transition-state theory on r²SCAN+rVV10 gives the reaction Si-CH3 + HCl → Si-Cl + CH4 of one molecule with one Si-CH3 bond in a-SiCN:H with 39 at.% H (modeled as Si36N22C28H54) (for a single Si–C bond of 1.87 Å chosen as representative, the attacked Si having 1 H and 3 C nearest neighbours and the leaving C having 3 H and 1 Si, at 105°, 113° and 114° to the bond) (remark: not checked against measurements; the glass is a bond-switching model; may be several orders of magnitude too high; the highest of 2 saddles; a higher saddle may lie on the way; no tunnelling or back reaction) a base-10 logarithm of the unimolecular rate constant in s⁻¹ for reaction of the pre-reactive complex at 25 °C of -13.6 and a decadic logarithm of the rate in s⁻¹, normalised per bond, with the dissolved molecules in equilibrium with 1 bar of gas at 25 °C of -13.6.
r²SCAN+rVV10 + harmonic transition-state theory on rescaled rev-vdW-DF2 geometries and vibrations gives upward diffusion of subsurface hydrogen at the Al/Sc-terminated (111) facet of Al3Sc (the most weakly bound atom of an adsorbed layer of 10.3 H atoms/nm² (9 per cell), with the others left on the surface, from its most stable site 2.15 to 4.3 Å deep to that up to 2.15 Å deep, no tunneling) (remark: not checked against measurements) a log₁₀(k/s⁻¹) at 200 °C of 12.2, a log₁₀(k/s⁻¹) at 300 °C of 12.4 and a log₁₀(k/s⁻¹) at 400 °C of 12.5.